Simulation summary

| Crystal | Space group | Method | net magnetic moment μ [Bohr magnetons per atom] |
|---|---|---|---|
| Ag3Sb4F24 | I-43d | DFT (r2SCAN) | 0.03 |
| YbSe$_{4}$Cl$_{6}$ | P-1 | r2SCAN+rVV10 | 0.00 |
| Cs$_{2}$CeAcS$_{4}$ | P2/m | r2SCAN+rVV10 | 0.12 |
| Rb2Li2PaTe4 | C2/m | r2SCAN+rVV10 | 0.00 |
| Co$_{4}$MnSe$_{8}$ | F-43m | DFT (r2SCAN) | 0.23 |
| Cs$_{3}$PbF$_{6}$ | P2$_{1}$/c | DFT (r2SCAN) | 0.00 |
| AgCuRuO$_{4}$ | Imma | r2SCAN+U | 0.29 |
| MnV2TeO7 | P-1 | r2SCAN+U | 0.64 |
| NaEuPd$_{4}$ | F-43m | DFT (r2SCAN) | 1.12 |
| NaLi$_{2}$TiBr$_{6}$ | P1 | r2SCAN+U+rVV10 | 0.10 |
| K3Bi2CrSe6 | C2/m | r2SCAN+rVV10 | 0.00 |
| Ti$_{2}$Co$_{2}$Pd | P4/mbm | DFT (r2SCAN) | 0.00 |
| Na2RuO3 | C2/m | DFT (r2SCAN) | 0.00 |
| TlZnPuS$_{3}$ | Cmcm | r2SCAN+rVV10 | 0.83 |
| CrSbO2F6 | P-1 | r2SCAN+U+rVV10 | 0.00 |
| K3AcOs2O9 | P-3m1 | DFT (r2SCAN) | 0.00 |
| CuMgPt2O6 | Cmmm | r2SCAN+U | 0.00 |
| Ag$_{3}$Mg(AsO$_{4}$)$_{2}$ | P1 | DFT (r2SCAN) | 0.07 |
| Tl$_{2}$Ba$_{3}$SrCu$_{2}$HgO$_{10}$ | I4mm | r2SCAN+U | 0.00 |
| Y4Co2In5 | P2/m | DFT (r2SCAN) | 0.11 |
| CsLiPuO$_{3}$ | P2$_{1}$/m | r2SCAN+U | 0.67 |
| Ca$_{2}$NiPd$_{4}$Ge$_{3}$ | P-4m2 | DFT (r2SCAN) | 0.00 |
| Sc$_{2}$CoCu | P4/mmm | DFT (r2SCAN) | 0.17 |
| K3Pa3PuSe8 | R-3m | r2SCAN+rVV10 | 0.00 |